First-principles data

wurtzite AlN (P63mc, no. 186), Ca atom occupying an Al lattice site complexed with a Hf atom occupying an Al lattice site, charge +1, spin 1/2, about C1 symmetry, nucleus: Al with 4 N at 1.85 to 1.90 Å, 1.9 Å from the atom with the most spin, the lower in isotropic coupling's size of 2 such
functional: PBEsol on HSE06 geometries
quadrupole coupling constant CQ(²⁷Al): 4.68 MHz
site spin magnetisation (Voronoi-cell integration): -0.002 electrons

gas-phase ion-pair formation e⁻ + FeCpMe(CO)2 → FeCp(CO)2⁺ + CH3⁻ + e⁻
functional: r²SCAN-D4//ωB97X-D3(BJ)
remark: not checked against measurements
thermochemical threshold at 0 K: 9.28 eV

the aqueous equilibrium [Ba(C2O4)(H2O)8] ⇌ [Ba(C2O4)(OH)(H2O)6]⁻ + H2O + H⁺, ligand, in any protonation state: oxalate
functional: ωB97M-V/SMD//B3LYP-D4 with no outer waters and a literature proton hydration energy
remark: this method missed its lab check; the method's mean absolute error on like measurements is 4.1 log units
−log₁₀ Ka (T = 25 °C): 16.0
standard Gibbs energy of reaction (ΔrG°) at 25 °C: 91.5 kJ mol⁻¹

rutile GeO2, Mn interstitial defect
functional: DD-RSH-CAM
remark: a lower state may be missing; this method missed its lab check on levels
zero-phonon line (ZPL) for hole capture at q = +2: 2.87 eV
lattice relaxation energy for hole capture by the +2 charge state: 1.48 eV
mean phonon energy Eph for capture of a hole by the +2 charge state: 83 meV
lower-bound Huang-Rhys factor for capture of a hole by the defect with charge +2: 17.9
classical barrier height Eb for nonradiative h⁺ capture at q = +2: 0.33 eV
peak emission energy Eem for hole capture at charge +2 (if radiative): 1.39 eV

organosilicate glass (SiCOH) with 25% of its bridges as Si-CH2-Si (Si32C16O48H32 model), reaction Si-C + HBr → Si-Br + H-C of one molecule with one Si-C bond, at one 1.84 Å bond picked as typical, with the attacked Si bonded to 3 O and 1 C, and the leaving C to 2 H and 2 Si at angles of 110°, 110° and 110° to the bond, at the transition state
functional: r²SCAN+rVV10
remark: the glass is a bond-switching model
imaginary vibrational frequency with the remaining glass atoms frozen: 113 cm⁻¹
distance of the departing carbon atom from the attacked silicon atom: 2.51 angstrom
Si···Br separation of the attacked centre and the guest molecule's Br: 3.09 angstrom
distance d(Br–H) between the molecule's Br and the H being transferred: 2.32 angstrom
C···H distance (leaving atom to transferred atom): 1.14 angstrom

shorted capacitor of wurtzite Al0.67Sc0.33N (0001) on Al(111) and under Ru(0001), 8 cation planes thick, ordered alloy with zigzag chains of the rarer cation, fcc Al and hcp Ru strained to fit the film, abrupt single-domain model, polarized toward the top interface
functional: LDA on r²SCAN+rVV10 geometries
remark: the same calculation in HSE06 missed its lab check; an electrode reconstructed
electron Schottky barrier height with polarization pointing away from the interface: 0.81 eV
Φn (P pointing toward the interface): 1.50 eV
hole Schottky barrier height with polarization pointing away from the interface: 2.10 eV
hole SBH at the interface on the head side of the polarization vector: 1.40 eV

a-In-Zn-O (cation ratio In:Zn = 1:3), H on metal at an O vacancy holding one H (charge +1)
functional: HSE06 on r²SCAN geometries
remark: such values missed their lab check, which had only other elements; a learned potential made the glass; some sites aren't minima in HSE06; some sites include a lasting rearrangement of the glass
⟨abs(C_Q)⟩ of ²H over 8 sites bonded to 2 Zn: 0.052 MHz

(0001) GaN capped with Al2O3, Ga atom (bonded to 2 N at 1.92 to 1.95 Å and 2 O at 1.93 to 1.97 Å; 1.8 Å from the defect's centre; 0.9 Å into the GaN from the interface at the Ga face (0001) of GaN) at an N vacancy (charge +3; 1.5 Å into the GaN from the interface at the Ga face (0001) of GaN) in a stack
functional: r²SCAN ΔSCF on HSE06 geometries
remark: atoms' shifts narrowly missed their lab check; one small model of the interface; the glass has partly ordered; includes a wider rearrangement of the stack; atoms move off their sites
Ga 2p chemical shift relative to the same atom in the absence of the defect: 1.67 eV

glassy InGaZnO4, O atom (neighbours Ga at 1.90 Å (which has 4 O), Zn at 2.00 Å (4 O), Zn at 2.06 Å (3 O), Zn at 2.10 Å (4 O); 3.1 Å from the defect) at an O vacancy holding one H (charge 0; as H on metal; the missing O was bonded to 3 In and 1 Zn; nearest metals Zn at 1.8 Å, In at 1.9 Å, In at 2.3 Å, In at 2.3 Å and Ga at 3.5 Å)
functional: DFT-r2SCAN
remark: not checked against measurements; a learned potential made the glass; it may ionize in a larger cell; this form is never the stable one in HSE06
A_iso(¹⁷O): -81.1 MHz
smallest-magnitude principal value of the ¹⁷O hyperfine tensor: -76.3 MHz
principal ¹⁷O HFCC (middle in magnitude): -76.3 MHz
largest-magnitude principal value of the ¹⁷O hyperfine tensor: -90.6 MHz

Ti (P63/mmc, no. 194), Fe diffusing by the vacancy mechanism, on Ti's site, paired with a vacancy of Ti
functional: DFT-r2SCAN
remark: not checked against measurements; a lower path may be missing
in-plane migration barrier, (001) plane: 0.85 eV
energy of the highest solute–vacancy exchange transition state above the lowest-energy solute–vacancy pair: 0.85 eV

HfO2/SiO2 gate stack on Si(110), O atom (bonded to 2 Si at 1.60 Å with an angle of 153°; 2.3 Å from the defect's centre; 1.9 Å into the amorphous SiO2 from the SiO2/HfO2 interface nearest the channel's lower face) at interstitial H (charge -1; 0.6 Å into the amorphous SiO2 from the SiO2/HfO2 interface nearest the channel's lower face) in a stack
functional: PBEsol ΔSCF on HSE06 geometries
remark: atoms' shifts narrowly missed their lab check; one small model of the interface
O 1s chemical shift relative to the same atom in the absence of the defect: -0.67 eV
O 1s ΔBE, initial-state part (with defect minus without, same atom): -0.75 eV
core-hole screening contribution to the O 1s shift with respect to the same atom in the absence of the defect: 0.08 eV

substitutional Ru on Si sites at the (103)[010] symmetric tilt grain boundary of C11b-MoSi2, most stable site, one solute atom per 0.99 nm²
functional: DFT-r2SCAN
remark: may not be fully relaxed
shortest Ru–Si interatomic distance involving the solute: 2.19 angstrom
shortest Ru–Mo interatomic distance involving the solute: 2.76 angstrom
atoms-in-molecules (AIM) charge of the Ru solute atom: -1.43 e
Hirshfeld spin moment of the Ru solute: 0.00 μ_B
volume of the Voronoi polyhedron around the Ru solute: 14.0 Å3

S substituting for Al at the Σ5 (310)[001] symmetric tilt grain boundary in θ-CuAl2, 2.2 solute atoms per nm²
functional: PBEsol + Landauer transport
remark: the same calculation in r2SCAN missed its lab check on pure metals' clean boundaries; may include another fault beside the boundary; may not be converged
RA_doped − RA_clean: 0.336 fΩ m²
resistance-area product: 0.783 fΩ m²
mean reflection coefficient for electrons: 42.8 %
Landauer conductance per unit area: 0.5465 ×10¹⁵ S/m²

an O vacancy near the interface of monoclinic ZrO2(001) on amorphous SiO2, 3.5 Å into the amorphous SiO2 from interface 2, at a site bonded to 2 Si
functional: DFT-HSE06
remark: one site in one model
spin-only total magnetic moment of the supercell, charge state 0: 0.00 μ_B
shortest distance between Si atoms on opposite sides of the vacancy, charge state 0: 2.31 angstrom

InAlP2 (indium aluminum phosphide) (P-4m2, no. 115), Ta atom occupying an Al lattice site
functional: r²SCAN with HSE06 band edges
zero-phonon line (ZPL) for hole capture at q = 0: 1.14 eV
lattice relaxation energy for hole capture by the 0 charge state: 0.14 eV
PL band width W(300 K) for hole capture by the 0 state: 0.20 eV

vapor-phase conversion of Sc(C2H5)2Cl and Zn(C2H5)2 into Sc(C2H5)3 and Zn(C2H5)Cl by exchange of ligands
functional: collision-limit rate theory on PW6B95-D3(BJ)//ωB97X-D3(BJ)
remark: not checked against measurements; no saddle was found, and the real rate may be far lower
log10 of an upper limit on the rate constant (cm³ molecule⁻¹ s⁻¹) at 100 °C in the high-pressure limit: -20.2
log10 of an upper limit on the rate constant (cm³ molecule⁻¹ s⁻¹) at 200 °C in the high-pressure limit: -17.8
log10 of an upper limit on the rate constant (cm³ molecule⁻¹ s⁻¹) at 300 °C in the high-pressure limit: -16.3
log10 of an upper limit on the rate constant (cm³ molecule⁻¹ s⁻¹) at 400 °C in the high-pressure limit: -15.2